Computed values

PBEsol predicts that a Zn-for-Co substitution (Zn_Co) (site 1 of 2) in NiCo2FeSe6 [R3] (1/6 substitution) has a substitution energy of 0.31 eV.

PBEsol gives zinc metatitanate [Cmc2_1] (remark: doubtful) a mean electron mass of 2.08 electron masses.

LDA predicts that a W-for-vanadium substitution (W_V) in V2Bi4O11 [P-1] (1/4 substitution) has a net spin moment of the cell of 0.998 μB.

HSE06 predicts that a neutral vacancy on the S sublattice (V_S) (site 4 of 4) in Pt4S4Se3Te [P3m1] (36-atom cell, μ_i = μ_i(pure element)) (remark: doubtful: it includes the strain energy of another functional's geometry) has a defect formation energy of 1.79 eV.

r2SCAN+D3(BJ) gives an O-for-F substitution (O_F) (site 4 of 6) in AgTa2F12 [P-1] (1/24 substitution) a lattice constant a of 5.055 Å, a lattice constant b of 5.427 Å, a lattice constant c of 8.815 Å, a mean distance from the doped site to its 2 nearest neighbours of 1.940 Å and a change in volume per atom of -1.285 %.

r2SCAN gives a neutral H interstitial in Zn3GaO4 [I-42m] (32-atom cell) a density of states within about 0.4 eV of the Fermi level of 0.089 states/eV per atom.

r2SCAN predicts that the (010) Ag2Te3 surface [Immm] (thickness t = 8.7 Å) has a mean distance to the nearest neighbour of 2.738 Å, a distance between the film's outermost nuclei of 7.682 Å and a shortest distance between two atoms of 2.672 Å.

LDA predicts that Ir2Sr2Si5Ge [Amm2] has a density of states within about 0.4 eV of the Fermi level of 0.369 states/eV per atom.

PBEsol predicts that Sr2B4SnPbS12 [P-1] has an energy of mixing from SrB2PbS6 and SrB2SnS6 in the R-3 structure of -1.128 meV/atom.

r2SCAN predicts that a Si-for-Ge substitution (Si_Ge) in Al6FeGe2 [P31m] (1/12 substitution) has a lattice constant a of 6.718 Å, a lattice constant c of 3.615 Å and a change in volume per atom of -0.440 %.

PBEsol predicts that a neutral Al antisite on the Sb site (Al_Sb) (site 2 of 3) in Al4In2As3Sb3 [P3m1] (48 atoms/cell) has a mean outward shift of the defect site's first shell of neighbours of -0.062 Å and a largest shift of a host atom of 0.089 Å.

r2SCAN gives a Mg-for-Ta substitution (Mg_Ta) in CuAl2-type NiTa2 [I4/mcm] (1/16 substitution) a substitution energy of 1.31 eV.

r2SCAN+SOC predicts that Te substituting for As (next to 4 Ga) in In2Ga3As2Sb3 [Cm] (1 in 6) has a calculated gap between filled and empty levels of 0.000 eV.

PBEsol gives a Ta-for-Mo substitution (Ta_Mo) (8-fold site) in CoMo3V4 [P4/mmm] (1/12 substitution) a density of states within about 0.4 eV of the Fermi level of 0.963 states/eV per atom, a spin polarisation near the Fermi level of 7.61 %, a net spin moment of the cell of 3.693 μB and a largest spin moment on one atom of 0.852 μB.

r2SCAN gives a Ni-for-vanadium substitution (Ni_V) in L12 Co3V (1/8 substitution) (remark: doubtful) a density of states within about 0.4 eV of the Fermi level of 0.788 states/eV per atom, a spin polarisation near the Fermi level of -83.90 %, a net spin moment of the cell of 19.1 μB and a largest spin moment on one atom of 1.409 μB.

PBEsol gives BaSrNiPtPb6 [Amm2] an energy of formation of -0.35 eV per atom.

EV93 predicts that the (10-10) surface of AuBi2Sb [R-3m] (7.4 Å film) has a calculated band gap of 0.00 eV.

r2SCAN gives Au2PdTi [Pmmn] an energy of formation of -0.49 eV per atom.

r2SCAN gives the (001) surface of RbZnI3 [C2/m] (17.5 Å film) a surface energy of 0.06 J/m².

r2SCAN predicts that Al3CuIr4 [Fmmm] has a lattice constant a of 5.961 Å, a lattice constant b of 5.962 Å, a lattice constant c of 11.94 Å, a density of 14.29 g/cm³, a mean distance to the nearest neighbour of 2.565 Å and a mean distance from Al to its 8 nearest neighbours of 2.581 Å.

TASK gives a neutral vacancy on the Mg sublattice (V_Mg) (4-fold site) in Sn2CdMg3O8 [C2/m] (28 atoms/cell) a largest spin moment on one atom of 0.413 μB.

PBEsol+DMFT gives Fe substituting for V in B2 VRu [Pm-3m] (6.25% Fe) a largest lasting moment of a d shell in the paramagnet of 2.406 μB and a largest instantaneous moment of a d shell of 2.679 μB.

LDA gives the (10-10) surface of BaCu2In [P63/mmc] (3.9 Å film) (remark: doubtful: it includes the strain energy of another functional's geometry) a surface energy of 1.01 J/m².

HSE06 gives a neutral vacancy on the Ni sublattice (V_Ni) in cesium nickel bromide [P6_3/mmc] (30 atoms/cell) a calculated widest gap near the Fermi level of 2.772 eV, a calculated gap between filled and empty levels of 0.075 eV, a net spin moment of the cell of 8 μB and a largest spin moment on one atom of 1.630 μB.